Calculated properties

- the reaction Sc(Me-amd)Cp2* → Sc(cyclo[CCHCHCHCH])(Me-amd)(Cp)* + H* on Al/Sc-terminated Al3Sc(111), Me-amd: N,N'-dimethylacetamidinate: harmonic transition-state theory on RPBE//rev-vdW-DF2 (remark: a lower path, on which other bonds change too, may exist) log10 of the reverse rate constant in s⁻¹ at 300 °C, per site at unit coverages 2.1, common logarithm of the reaction probability per molecule striking the surface from the gas at 300 °C -17.9
- the reaction SiI2OCH3* → SiIOCH3* + I* on Si-terminated TaSi2(10-12): harmonic transition-state theory on r2SCAN+rVV10//rev-vdW-DF2 (remark: the same calculation in rev-vdW-DF2 missed its lab check on barriers; a pose with a barely broken bond is lower; the surface itself rearranges) log10 of the reverse rate constant in s⁻¹ at 300 °C, per site at unit coverages 6.7